{"compound": "dinickel germanide (001) with a V₂GaC(0001) overlayer", "method": "r2SCAN+rVV10", "work of separation [J/m²]": 4.84, "shortest distance across [Å]": 2.36, "contact potential [eV]": 0.128}
{"compound": "magnesium hydride (110) with a magnesium fluoride (110) overlayer", "method": "r2SCAN+rVV10", "work of separation [J/m²]": 1.52, "shortest distance across [Å]": 1.95, "interface dipole [eV]": 0.412}
{"compound": "manganese(II) oxide (100) with a copper(111) overlayer", "method": "r2SCAN+rVV10", "remark": "this method failed a lab check: work of separation", "work of separation [J/m²]": 1.42}
{"compound": "YGa₂(101̄1) with an indium(101) overlayer", "method": "r2SCAN+rVV10", "work of separation [J/m²]": 1.50, "shortest distance across [Å]": 2.74, "contact potential [eV]": -0.153}
{"compound": "germanium nitride (101̄0) with a magnesium selenide (100) overlayer", "method": "r2SCAN+rVV10", "work of separation [J/m²]": 1.31, "shortest distance across [Å]": 1.95, "interface dipole [eV]": -0.870}
{"compound": "TiW(110) [bcc (110)] with a platinum(110) overlayer, coincidence cell 3", "method": "r2SCAN+rVV10", "work of separation [J/m²]": 5.70, "shortest distance across [Å]": 2.46, "contact potential [eV]": 0.848}
{"compound": "terbium(0001) with a magnesium(0001) overlayer", "method": "r2SCAN+rVV10", "work of separation [J/m²]": 1.84, "shortest distance across [Å]": 3.18, "contact potential [eV]": 0.531}
{"compound": "Hf₅Si₃(101̄0) with an indium(110) overlayer, coincidence cell 2", "method": "r2SCAN+rVV10", "work of separation [J/m²]": 2.69, "shortest distance across [Å]": 2.68, "contact potential [eV]": 0.236}